Calculated properties

1. B₂NP in I4̄2d, 1.5 GPa: PBEsol lowest optical phonon at the zone centre (negative if imaginary) 391.7 cm⁻¹, mean lattice thermal conductivity at 300 K 227.7 W/(m K), lattice thermal conductivity across the c axis at 300 K 235.9 W/(m K), lattice thermal conductivity along the c axis at 300 K 211.2 W/(m K), mean lattice thermal conductivity at 300 K with a single isotope of each element 245.1 W/(m K)